With r²SCAN+rVV10 with HSE06 band edges, we obtain for a fcc Al(100) contact to hexagonal InN(10-10) (remark: this method failed a lab check: a barrier's change between two metals on one substrate) a Schottky barrier height for electrons of -0.811 eV and a Schottky barrier height for holes of 1.50 eV.
Calculations on a hexagonal Ti(0001) contact to rhombohedral B6P(0001) with r²SCAN+rVV10 with HSE06 band edges (remark: this method failed a lab check: a barrier's change between two metals on one substrate) yield a Schottky barrier height for electrons of 1.02 eV and a Schottky barrier height for holes of 2.18 eV.
With r²SCAN+rVV10 with HSE06 band edges, we obtain for a tetragonal Pt3Ge(101) contact to hexagonal BeO(0001)A (remark: this method failed a lab check: a barrier's change between two metals on one substrate) a Schottky barrier height for electrons of 6.14 eV and a Schottky barrier height for holes of 3.46 eV.
With r²SCAN+rVV10 with HSE06 band edges, we obtain for a tetragonal MoSi2(101) contact to cubic BeSe(110) (remark: this method failed a lab check: a barrier's change between two metals on one substrate) a Schottky barrier height for electrons of 1.72 eV and a Schottky barrier height for holes of 1.61 eV.
Calculations on a cubic TiIr3(100) contact to cubic LaP(100) with r²SCAN+rVV10 with HSE06 band edges (remark: this method failed a lab check: a barrier's change between two metals on one substrate) yield a Schottky barrier height for electrons of -0.377 eV and a Schottky barrier height for holes of 0.451 eV.
Calculations on a film of Pd(001) on Pb-terminated PbTiO3(100) with r²SCAN+rVV10 with HSE06 band edges yield a Schottky barrier height for electrons of 1.67 eV.
Calculations on V(110) on Ca-ended CaZrO3(010) (orthorhombic perovskite structure) with r²SCAN+rVV10 with HSE06 band edges yield a Schottky barrier height for electrons of 0.768 eV.
With r²SCAN with HSE06 band edges, we obtain for a Pt/InGaP2(001) Schottky junction (remark: this method failed a lab check: a barrier's change between two contacts on one III–V crystal; this method failed a lab check: a barrier's change between two nitrides or other such compounds on Si or Ge) a Schottky barrier height for electrons of 0.964 eV and a Schottky barrier height for holes of 0.769 eV.
With r²SCAN+rVV10 with HSE06 band edges, we obtain for Fd-3m YNi2(100) on Fm-3m LiCl(100) (remark: this method failed a lab check: a barrier's change between two metals on one substrate) a Schottky barrier height for electrons of 3.21 eV and a Schottky barrier height for holes of 4.68 eV.
With r²SCAN+rVV10 with HSE06 band edges, we obtain for a cubic ScSb(100) contact to rock-salt MgO(100) (remark: this method failed a lab check: a barrier's change between two metals on one substrate) a Schottky barrier height for electrons of 2.60 eV and a Schottky barrier height for holes of 4.09 eV.
With r²SCAN+rVV10 with HSE06 band edges, we obtain for a fcc Ag(100) contact to cubic BP(100) (remark: this method failed a lab check: a barrier's change between two metals on one substrate) a Schottky barrier height for electrons of 1.26 eV and a Schottky barrier height for holes of 0.690 eV.
Calculations on a film of Cr(110) on baddeleyite-structured ZrO2(001) with r²SCAN+rVV10 with HSE06 band edges yield a Schottky barrier height for electrons of 1.12 eV.
Calculations on a film of Mo(110) on ZnO(10−10) with r²SCAN+rVV10 with HSE06 band edges yield a Schottky barrier height for electrons of -0.115 eV.
With r²SCAN+rVV10 with HSE06 band edges, we obtain for ZrSe3 monolayer contacted by NbC(100) (remark: the sheet didn't stay whole; this method failed a lab check: a barrier's change between two contacts, against spectra) a Schottky barrier height for electrons of 0.600 eV and a Schottky barrier height for holes of 0.624 eV.
Calculations on a monoclinic TiO(20-1) contact to cubic SrS(100) with r²SCAN+rVV10 with HSE06 band edges (remark: this method failed a lab check: a barrier's change between two metals on one substrate) yield a Schottky barrier height for electrons of 0.855 eV and a Schottky barrier height for holes of 2.56 eV.
With r²SCAN+rVV10 with HSE06 band edges, we obtain for I-4 Zr3Te(110) on Fm-3m Rb2Se(110) (remark: this method failed a lab check: a barrier's change between two metals on one substrate) a Schottky barrier height for electrons of 0.235 eV and a Schottky barrier height for holes of 2.40 eV.
With r²SCAN+rVV10 with HSE06 band edges, we obtain for a film of Ir(001) on polar orthorhombic hafnia-structured ZrO2(210) a Schottky barrier height for electrons of 2.73 eV.
With r²SCAN+rVV10 with HSE06 band edges, we obtain for P4/mmm FePt(101) on P42/mnm TiO2(101) (remark: this method failed a lab check: a barrier's change between two metals on one substrate) a Schottky barrier height for electrons of 0.533 eV and a Schottky barrier height for holes of 2.84 eV.
With r²SCAN+rVV10 with HSE06 band edges, we obtain for WSSe monolayer (S side down) contacted by Ca2N (remark: this method failed a lab check: a barrier's change between two contacts, against spectra) a Schottky barrier height for electrons of 0.510 eV and a Schottky barrier height for holes of 1.42 eV.
With r²SCAN+rVV10 with HSE06 band edges, we obtain for Fm-3m Pt(100) on Pnma SrZrO3(101) (remark: this method failed a lab check: a barrier's change between two metals on one substrate) a Schottky barrier height for electrons of 2.66 eV and a Schottky barrier height for holes of 2.65 eV.
With r²SCAN+rVV10 with HSE06 band edges, we obtain for a fcc Cu(100) contact to HfO2(010) [Pbca] (remark: this method failed a lab check: a barrier's change between two metals on one substrate) a Schottky barrier height for electrons of 1.81 eV and a Schottky barrier height for holes of 4.20 eV.
Calculations on a hexagonal Ho(0001) contact to hexagonal GaN(10-10) with r²SCAN+rVV10 with HSE06 band edges (remark: this method failed a lab check: a barrier's change between two metals on one substrate; 4f levels left out) yield a Schottky barrier height for electrons of 0.383 eV and a Schottky barrier height for holes of 2.82 eV.
Calculations on Pm-3m HoRh(100) on F-43m AlSb(110) with r²SCAN+rVV10 with HSE06 band edges (remark: this method failed a lab check: a barrier's change between two metals on one substrate; 4f levels left out) yield a Schottky barrier height for electrons of 1.07 eV and a Schottky barrier height for holes of 0.483 eV.
With r²SCAN+rVV10 with HSE06 band edges, we obtain for a tetragonal Zr5Te4(100) contact to cubic ZnS(110) (remark: this method failed a lab check: a barrier's change between two metals on one substrate) a Schottky barrier height for electrons of 0.185 eV and a Schottky barrier height for holes of 3.22 eV.
With r²SCAN+rVV10 with HSE06 band edges, we obtain for P63/mmc Ti(10-10) on P42/mnm MgSb2O6(101) (remark: this method failed a lab check: a barrier's change between two metals on one substrate) a Schottky barrier height for electrons of -0.217 eV and a Schottky barrier height for holes of 3.49 eV.
With r²SCAN+rVV10 with HSE06 band edges, we obtain for Fm-3m Ir(100) on Fm-3m MgO(100) (remark: this method failed a lab check: a barrier's change between two metals on one substrate) a Schottky barrier height for electrons of 3.97 eV and a Schottky barrier height for holes of 2.72 eV.
Calculations on a TiSi2(001) [Fddd] contact to tetragonal SnF4(001) with r²SCAN+rVV10 with HSE06 band edges (remark: this method failed a lab check: a barrier's change between two metals on one substrate) yield a Schottky barrier height for electrons of 0.0831 eV and a Schottky barrier height for holes of 5.46 eV.
With r²SCAN+rVV10 with HSE06 band edges, we obtain for a rutile RuO2(110) contact to cubic NaCl(100) (remark: this method failed a lab check: a barrier's change between two metals on one substrate) a Schottky barrier height for electrons of 3.63 eV and a Schottky barrier height for holes of 3.06 eV.
With r²SCAN+rVV10 with HSE06 band edges, we obtain for an orthorhombic W2C(010) contact to layered LiNbO2(0001) (remark: this method failed a lab check: a barrier's change between two metals on one substrate) a Schottky barrier height for electrons of 2.24 eV and a Schottky barrier height for holes of 0.122 eV.
With r²SCAN+rVV10 with HSE06 band edges, we obtain for monolayer PdSe2 on Au(111) (remark: this method failed a lab check: a barrier's change between two contacts, against spectra) a Schottky barrier height for electrons of 0.869 eV and a Schottky barrier height for holes of 1.38 eV.
With r²SCAN+rVV10 with HSE06 band edges, we obtain for GaSe monolayer contacted by Cu(111) (remark: this method failed a lab check: a barrier's change between two contacts, against spectra) a Schottky barrier height for electrons of 0.687 eV and a Schottky barrier height for holes of 2.30 eV.
Calculations on a film of W(110) on ZnWO4(010) with r²SCAN+rVV10 with HSE06 band edges yield a Schottky barrier height for electrons of 0.326 eV.